Task: estimate the transition-state theory on rev-vdW-DF2//r²SCAN+rVV10 result for the reaction [C6H5S]* + MoO2Cl2 → Cl* + [C6H5S]MoO2Cl at a full inhibitor layer of benzenethiol (bound by PhSH + NH2* → C6H5S* + NH3; 3.4 per nm²), less one molecule per cell, on a-Si₃N₄ slab terminated by NH₂ (4.3 nm⁻²) and NH (4.3 nm⁻²) (surface cell area 1.16 nm², p = 10 Pa) (remark: not checked against measurements; its edge-sharing tetrahedra may be unusually reactive; one patch of a glass that a learned potential made; the slab has a lower form; with estimated vibrations).
Answer: log10 of the net rate per site in s⁻¹ at 250 °C, ignoring competing reactions -10.9, log10 of the net rate per site in s⁻¹ at 400 °C, ignoring competing reactions -8.5 and log10 of the net rate per site in s⁻¹ at 550 °C, ignoring competing reactions -7.0

Q: What does transition-state theory on optB88-vdW//r²SCAN+rVV10 give for the reaction Ru(EtCp)2 → C14H17Ru* + H* (by C-H scission; Ru(EtCp)2 = bis(ethylcyclopentadienyl)ruthenium) at a full inhibitor layer of 3-hexyne (bound by hexyne → C6H9* + ½ H2; 3.2 per nm²) on pristine Ru(0001) (surface cell area 1.57 nm², p = 10 Pa) (remark: not checked against measurements; an unconfirmed saddle; assumes that the H is carried off; with estimated vibrations)?
A: The log10 of the net rate per site in s⁻¹ at 150 °C, ignoring competing reactions is -13.1, the log10 of the net rate per site in s⁻¹ at 250 °C, ignoring competing reactions is -10.9 and the log10 of the net rate per site in s⁻¹ at 350 °C, ignoring competing reactions is -9.4.

Task: estimate the transition-state theory on rev-vdW-DF2//r²SCAN+rVV10 result for the reaction O-H* + ZrCl4 → O-ZrCl3* + HCl at a full inhibitor layer of (dimethylamino)trimethylsilane (bound by SiMe3(NMe2) + H* → SiC3H9* + C2H7N; 2.8 per nm²) on amorphous SiO₂ with 4.1×10¹⁴ OH/cm² (surface cell area 1.45 nm², p = 10 Pa) (remark: not checked against measurements; one patch of a glass that a learned potential made; the slab has a lower form; with estimated vibrations).
Answer: log10 of the net rate per site in s⁻¹ at 150 °C, ignoring competing reactions -11.0, log10 of the net rate per site in s⁻¹ at 250 °C, ignoring competing reactions -9.2 and log10 of the net rate per site in s⁻¹ at 350 °C, ignoring competing reactions -7.9